We ran PBEsol on r2SCAN+rVV10 geometries on an m-HfO2 (-111) slab in vacuum (P21/c, 6 cation layers) (unpassivated, 44 Å² cell containing 1 Ca_Hf and 1 oxygen vacancy, dopants in the second cation layer from the surface) (remark: the same calculation in r2SCAN+rVV10 missed its lab check) and found that its segregation energy from the film's middle (negative if favorable) is -0.355 eV per Ca.